Calculated properties

| Compound | Space group | System | Theory | Remark | Ionization potential [eV] |
|---|---|---|---|---|---|
| (100)-oriented Bi2Te2Se surface | P21/m, No. 11 | 12.3 Å thin film | DFT-PBEsol | - | 5.03 |
| (100)-oriented Cs2MgBr4 surface | I4/mmm, No. 139 | 8.0 Å thin film | SCAN+rVV10 | - | 5.54 |
| (110)-oriented LiHTe surface | Pmc21, No. 26 | 7.4 Å thin film | r2SCAN+D4 | - | 5.34 |
| Au2BrI | - | 2D sheet | DFT-r2SCAN | doubtful | 5.04 |